Q: What does ωB97M(2) with measured sublimation enthalpies give for the reaction MoOF4(g) + 1/2 (CH3)2NNH2(g) → Mo(s) + CO(g) + 1/2 N2(g) + 4 HF(g) (remark: the same calculation in ωB97M-V missed its lab check)?
A: The heat of reaction at 298 K (ΔH) is 1.16 eV.

Q: What does ωB97M-V with measured sublimation enthalpies give for the reaction Ru(acac)2(CO)2(g) + 1/3 CH3CH(CH3)OH(g) → Ru(s) + Hacac(g) + 1/3 CH3C(CH3)O(g) + 10/3 CH2CO(g) + 1/3 CO2(g) (Hacac: acetylacetone (enol), acac: acetylacetonate) (remark: this method missed its lab check)?
A: The heat of reaction at 298 K (ΔH) is 3.96 eV.